First-principles data

Crystal	Symmetry	System	Functional	Remark	Result
(10-11)-oriented Ir2Rh surface	P-3m1	t_film = 11.0 Å	DFT (PBEsol)	-	near-Fermi-level density of states (DOS, window half-width ≈ 0.2 eV) 1.208 states/eV per atom
NiAu2In	-	(100) film, about 8 Å thick ({110} on the underlying tetragonal axes), with Ag for the outermost In	HSE06 hybrid DFT	doubtful	near-Fermi-level density of states (DOS, window half-width ≈ 0.2 eV) 0.367 states/eV per atom
Cu3AsS4	P-43m	Ir_As center, 1 in every 4 substituted	r2SCAN meta-GGA	-	near-Fermi-level density of states (DOS, window half-width ≈ 0.4 eV) 0.358 states/eV per atom
Ca2Rh2Sb	C2/c	-	DFT (PBEsol)	-	ΔEf -0.68 eV/atom
Sc3CuAl2	P4/mmm	-	DFT (PBEsol)	-	volume per atom 18.1 Å3/atom
WPt4	I4/m	-	DFT (PBEsol)	-	C33 442.1 GPa; C44 163.0 GPa; Voigt-Reuss-Hill Poisson ratio ν_VRH 0.320; polycrystalline longitudinal sound velocity 4.723 km s⁻¹; transverse acoustic velocity vT in polycrystalline form 2.429 km s⁻¹; Debye temperature from elastic constants 328.3 K
(110)-oriented MnCo3Ga4 surface	P4/mmm	t_film = 7.9 Å	HSEsol	doubtful: it includes the strain energy of another functional's geometry	surface formation energy 1.28 J/m2
YNpSb2	P4/mmm	-	DFT (PBEsol)	-	volume per atom 28.5 Å3/atom